{"compound": "CaW2Al4", "space_group": "I4/mmm", "system": "(101) surface", "method": "r2SCAN", "γ_surf [J/m2]": 1.76}
{"compound": "GaTa4Te4Se4", "space_group": "F-43m", "system": "(100) surface", "method": "r2SCAN+rVV10", "γ_surf [J/m2]": 0.42}
{"compound": "monoclinic C1 N4 Ti5", "space_group": "C2/m", "system": "(3 1 -2) surface", "method": "r2SCAN", "γ_surf [J/m2]": 1.58}
{"compound": "orthorhombic Bi2 Sn1 Sr2", "space_group": "Cmc21", "system": "(0 2 1) surface", "method": "r2SCAN+rVV10", "remark": "may be polar", "γ_surf [J/m2]": 0.62}
{"compound": "RbCuBr2", "space_group": "Cmcm", "system": "(130) surface", "method": "r2SCAN+rVV10", "γ_surf [J/m2]": 0.20}
{"compound": "orthorhombic Rh2 Si1 Zr1", "space_group": "Pnma", "system": "(1 1 0) surface", "method": "r2SCAN", "γ_surf [J/m2]": 1.97}
{"compound": "orthorhombic In4 Pt1 Y1", "space_group": "Cmcm", "system": "(1 5 0) surface", "method": "r2SCAN", "γ_surf [J/m2]": 0.85}
{"compound": "rhombohedral N1 Sc2", "space_group": "R-3m", "system": "(10-14) surface", "method": "r2SCAN", "γ_surf [J/m2]": 1.31}
{"compound": "orthorhombic Au1 Mg2 Sr1", "space_group": "Cmcm", "system": "(1 3 0) surface", "method": "r2SCAN", "γ_surf [J/m2]": 0.69}
{"compound": "defect chalcopyrite zinc thiogallate", "system": "(1 0 3) surface", "method": "r2SCAN", "γ_surf [J/m2]": 0.67}
{"compound": "tetragonal Cu1 Nb3", "space_group": "P4/nmm", "system": "(1 0 3) surface", "method": "r2SCAN", "γ_surf [J/m2]": 2.33}
{"compound": "monoclinic Li5 Nb1 O5", "space_group": "C2/m", "system": "(1 0 1) surface", "method": "r2SCAN", "γ_surf [J/m2]": 0.89}
{"compound": "monoclinic iron germanide", "system": "(2 0 -1) surface", "method": "r2SCAN", "γ_surf [J/m2]": 1.16}
{"compound": "Zr12Tl3Sn", "space_group": "Im-3m", "system": "(111) surface", "method": "r2SCAN", "γ_surf [J/m2]": 1.55}
{"compound": "orthorhombic Mg3 O7 Zr2", "space_group": "Cmcm", "system": "(1 1 1) surface", "method": "r2SCAN", "remark": "perhaps lowered by a distortion", "γ_surf [J/m2]": 1.23}
{"compound": "orthorhombic As3 Hf2 Ni3", "space_group": "Pnma", "system": "(1 0 2) surface, without spin polarization", "method": "r2SCAN", "remark": "perhaps lowered by a distortion", "γ_surf [J/m2]": 1.24}